Task: estimate the DFT-r2SCAN result for CsC3ON3 (space group P21/c, No. 14).
Answer: absolute value of eQV_zz/h at the oxygen nucleus 14.1 MHz and highest nuclear quadrupole resonance frequency of oxygen 4.05 MHz

Q: What does DFT-r2SCAN give for LaNiSn2 (space group Cmcm, No. 63)?
A: The absolute value of eQV_zz/h at the nickel nucleus is 4.17 MHz and the highest nuclear quadrupole resonance frequency of nickel is 2.08 MHz.

Q: What does DFT-r2SCAN give for TiCoRhCu (space group Pmmm)?
A: The absolute value of eQV_zz/h at the cobalt nucleus is 42.6 MHz, the highest nuclear quadrupole resonance frequency of cobalt is 8.89 MHz, the rhodium electric field gradient (V_zz) is -7.99 ×10²¹ V/m², the η of the EFG at Rh is 0.24, the copper electric field gradient (V_zz) is 2.52 ×10²¹ V/m² and the η of the EFG at Cu is 0.38.

Task: estimate the DFT-r2SCAN result for ZrTaRu2 (space group P4/mmm, No. 123).
Answer: absolute value of eQV_zz/h at the tantalum nucleus 129 MHz, highest nuclear quadrupole resonance frequency of tantalum 27.7 MHz, ruthenium electric field gradient (V_zz) 3.08 ×10²¹ V/m², η of the EFG at Ru 0.40, absolute value of eQV_zz/h at the ruthenium nucleus 34.3 MHz and highest nuclear quadrupole resonance frequency of ruthenium 10.0 MHz

Task: estimate the DFT-r2SCAN result for Zr3TiCu2 (space group P4/mmm, No. 123).
Answer: absolute value of eQV_zz/h at the copper nucleus 7.46 MHz and highest nuclear quadrupole resonance frequency of copper 3.73 MHz

Task: estimate the r2SCAN+U result for Li2NiZrO4 (space group I-4m2, No. 119).
Answer: absolute value of eQV_zz/h at the zirconium nucleus 30.3 MHz and highest nuclear quadrupole resonance frequency of zirconium 9.10 MHz

Task: estimate the DFT-r2SCAN result for BiMg2SbO6 (space group R3, No. 146).
Answer: absolute value of eQV_zz/h at the antimony nucleus 24.8 MHz and highest nuclear quadrupole resonance frequency of antimony 7.43 MHz

Task: estimate the DFT-r2SCAN result for BaMgAgAl (space group R3m, No. 160).
Answer: absolute value of eQV_zz/h at the aluminum nucleus 2.72 MHz and highest nuclear quadrupole resonance frequency of aluminum 0.817 MHz